| formula | system | theory | remark | initial-state O 1s core-level binding energy shift relative to the O average in the defect-free film [eV] | initial-state contribution to the O 1s binding energy shift, referenced to the same atom with no defect present [eV] |
|---|---|---|---|---|---|
| amorphous InGaZnO4 | O atom (bonded to 2 In, 1 Ga and 1 Zn; to 1 In, 1 Ga and 1 Zn without the defect; 3.61 Å from the defect) at interstitial H (charge +1; as a hydroxyl; nearest metals Zn at 2.5 Å, Zn at 2.5 Å, In at 2.6 Å, In at 2.8 Å and In at 3.1 Å) | DFT-r2SCAN | not checked against measurements; a learned potential made the glass; includes a lasting rearrangement of the glass; without the cell's charged background, about 0.2 eV higher per unit of positive charge; with the core hole its sign may differ | 0.28 | 0.10 |